DFT results

| Crystal | Symmetry | Case | Method | Remark | ²⁹Si HFC A_xx (principal value of smallest magnitude) [MHz] | ²⁹Si hyperfine parameter A_2 (principal values ordered by magnitude) [MHz] | ²⁹Si principal hyperfine coupling constant of largest magnitude [MHz] |
|---|---|---|---|---|---|---|---|
| 4H-SiC | P63mc | interstitial Ru, 4H polytype, charge +1, spin 1/2, about Cs symmetry, nucleus: Si with 4 C at 1.78 to 2.01 Å and 1 Ru at 2.17 Å, 2.17 Å from the atom with the most spin, mean of 2 alike | HSE06 | the isotropic part lacks core polarization | 5.03 | 6.10 | -13.7 |
| diamond cubic Si | Fd-3m | Se on Si's site next to interstitial F, charge 0, spin 1/2, about Cs symmetry, nucleus: Si with 4 Si at 2.36 to 2.37 Å, 5.83 Å from the atom with the most spin, mean of 6 alike | HSE06 | probably depends on the cell's size; sensitive to the k-mesh; the isotropic part lacks core polarization | -20.0 | -20.1 | -20.8 |